Computed values

HSE06 on r2SCAN geometries run on a-InGaZnO4 obtained at a quenching rate of 3 K ps⁻¹, O atom (bonded to 2 Ga and 1 Zn; 3.16 Å from the defect) at an O vacancy (charge +2; the missing O was bonded to 1 In, 2 Ga and 1 Zn; nearest metals In at 2.2 Å, Zn at 2.4 Å, Ga at 2.5 Å, Ga at 2.8 Å and In at 3.1 Å) (remark: such values missed their lab check; a learned potential made the glass) finished: ¹⁷O quadrupole coupling constant (C_Q) = 5.03 MHz